Calculated properties

r²SCAN+rVV10 gives the head-to-tail 90° domain boundary parallel to (011) in orthorhombic ZrO2 (space group Pca21) (a twin that exchanges b and c, by the operation (a,c,-b)) a Zr mean bond length (domain interior) of 2.160 angstrom, a mean Zr bond length at the domain wall of 2.177 angstrom and a ⟨d(Zr)⟩, saddle point of wall motion of 2.189 angstrom.